According to r2SCAN+D4, Ge2ClF7 (Cm) has an average volume per atom of 17.4 Å³/atom.

According to r²SCAN, K2Hg2O3 (Pmmn) has a ρ of 5.64 g/cm³, a formation energy with respect to competing phases of 63 meV/atom and a crystal binding energy relative to isolated atoms of 2.50 eV/atom.